Simulation summary

Formula & Symmetry & Case & Functional & Result \\
\hline
Sr8Pd5Au & I-4 & Ag substituting for Pd (site 1 of 2), 5% Ag & r2SCAN+SOC & electronic DOS in a window of about ±0.4 eV centered on the Fermi energy 0.452 states/eV per atom \\
Fe3O4 & Amm2 & Cu substituting for Fe (site 1 of 2), 1 in 18 & DFT-HSE06 & electronic DOS in a window of about ±0.4 eV centered on the Fermi energy 0.008 states/eV per atom; net spin magnetic moment per cell 3 μ_B; highest spin moment of any atom 4.115 μ_B \\